Simulation summary

DFT (r2SCAN) predicts that Co$_{2}$AsTe [P$\bar{6}$m2] has a resistivity times mean free path along worst axis of 15.7 ×10⁻¹⁶ Ω m² and a spin polarisation of current of 52 %. DFT (r2SCAN) predicts that Ca$_{3}$C$_{3}$S [P1] has a theoretical least direct gap slope with log volume of 0.78 eV and a hydrostatic bulk modulus of 63.8 GPa. r²SCAN+U shifted to the HSE06 gap gives BaTi$_{6}$O$_{11}$ [Cmc2$_{1}$] a refractive index at 589 nm (along a) of 2.94, a refractive index at 589 nm (along b) of 2.36 and a refractive index at 589 nm (along c) of 2.66. DFT (r2SCAN) gives Y(HF)(BF$_{4}$)$_{2}$F [P2$_{1}$/m] an energy above hull of 0.0 meV/atom, a cohesive energy of 5.25 eV/atom and a density of 3.22 g/cm³. r²SCAN+rVV10 gives aluminum selenide (Al$_{2}$Se$_{3}$) [Imm2] an electrons per atom (filled shells, Al 3p) of 1.6, an electrons per atom (filled shells, Se 4p) of 4.6 and a band centre from the valence band top (filled shells, Se 4p) of -3.15 eV. DFT (r2SCAN) predicts that TiRuIrPt [Pmmm] has an absorption of a small sphere in water (400 to 700 nm) of 6.2 μm²/μm³ and an absorption of a small sphere in water (700 to 1350 nm) of 3.5 μm²/μm³. DFT (r2SCAN) predicts that Sr$_{2}$Cu$_{2}$HfS$_{5}$ [C2/m] has an electrons per atom (filled shells, Cu 3d) of 9.7, a band centre from the valence band top (filled shells, Cu 3d) of -2.25 eV, an electrons per atom (filled shells, Hf 5d) of 2.7, an electrons per atom (filled shells, S 3p) of 5.0 and a band centre from the valence band top (filled shells, S 3p) of -3.57 eV. DFT (r2SCAN) predicts that Heusler MgPd$_{2}$In has an absorption of a small sphere in water (400 to 700 nm) of 40 μm²/μm³ and an absorption of a small sphere in water (700 to 1350 nm) of 1.4 μm²/μm³. DFT (r2SCAN) gives Ni2RhZnN [P4/mmm] a states at the Fermi level of 0.76 per eV per atom. DFT (r2SCAN) gives Sc$_{2}$ZrAu$_{2}$ [P4/mbm] a quadrupole coupling size (Zr) of 26.4 MHz and a highest NQR line (Zr) of 7.93 MHz. r²SCAN+rVV10 gives AgTcH$_{2}$Cl$_{8}$ [P$\bar{1}$] a net magnetic moment of 0.00 μB per atom. DFT (r2SCAN) gives Ta$_{3}$C$_{2}$P [P6$_{3}$/mmc] an absorption of a small sphere in water (400 to 700 nm) of 14 μm²/μm³ and an absorption of a small sphere in water (700 to 1350 nm) of 3.2 μm²/μm³.